First-principles data

crystal	space group	system	theory	remark	principal component of A(¹⁷O) with the smallest absolute value [MHz]	¹⁷O principal hyperfine coupling constant (middle by magnitude) [MHz]	oxygen-17 hyperfine interaction tensor eigenvalue farthest from zero [MHz]	core-polarisation term of the isotropic ¹⁷O HFCC [MHz]
monoclinic HfO2	P21/c	Se_O center, charge +3, spin 1/2, on the O site with 3 Hf at a mean 2.08 Å, about C1 symmetry, nucleus: O with 4 Hf at 2.12 to 2.39 Å, 3.14 Å from the atom with the most spin	HSE	this charge is never the stable one	-2.22	-2.28	-15.3	3.46